Formula, Symmetry, Case, Method, Remark, Result
Al2GaN2P, P3m1, "(11-20) face, t_film = 5.0 Å", PBEsol, -, VBM depth below vacuum 5.1 eV
Co3Ti7, P63mc, "neutral Va_Ti center (site 2 of 3), 40-atom simulation cell", PBEsol, -, electronic DOS in a window of about ±0.4 eV centered on the Fermi energy 1.253 states/eV per atom
CrF6K2Na, Fm-3m, -, PBEsol, -, maximum spin magnetic moment on a single atom 2.487 μB
Cd2HgS2Te, I-4m2, "Bi_Te center, 1 of 5 replaced", r²SCAN, -, lattice constant a 4.307 Å; c-axis lattice parameter 18.65 Å; ⟨d⟩ from the doped site to its 4 NNs 2.853 Å; relative variation of the volume per atom 0.706 %
Al5Rh6Ti, Cmmm, -, PET-MAD-S 1.6 (machine-learned potential), -, lowest ω_opt(Γ) (< 0 if imaginary) 125.3 cm⁻¹
Ag3Ba2GaSn4, P-4m2, -, r2SCAN+SOC, -, electronic DOS in a window of about ±0.4 eV centered on the Fermi energy 0.384 states/eV per atom
Ag5Al3, -, "film with its surfaces parallel to the (100) planes, thickness ≈ 9 Å, indexed as {103} in the underlying tetragonal cell, Au substituted for the outermost Ag", rMS-RPBEl, -, work function φ 4.4 eV
YRhPdIn, F-43m, -, r2SCAN+D3(BJ)-ATM+SOC, -, cell volume per atom 18 Å³/atom
AgMg2Y, Cmcm, "neutral B_i center, 32-atom simulation cell", r²SCAN, -, greatest distance moved by any host atom 0.155 Å
Ag5Se4, I4/m, -, PET-MAD-S 1.6 (machine-learned potential), -, cell volume per atom 26 Å³/atom
CdSSeZn, Pmn21, "(100) face, t_film = 14.2 Å", r²SCAN, -, VBM depth below vacuum 6.1 eV
AlTe4Zn2, P-42m, "Ni_Zn center, 1 of 8 replaced", r²SCAN, -, ΔE_sub 0.9 eV
Al4Fe3, I4/mmm, "(100) face, t_film = 7.4 Å", PBEsol, -, net magnetization 0.7 μ_B/atom
Ge3LaNi, I4mm, "(100) face, t_film = 4.4 Å", PET-OMat-S (machine-learned potential), -, γ_surf 0.8 J/m²
Sr8TeSe5, C2/m, -, r²SCAN, -, E_form -1.9 eV per atom
La2PSr, R3m, "(11-20) face, t_film = 6.1 Å", HSE06, doubtful: it includes the strain energy of another functional's geometry, γ_surf 0.7 J/m²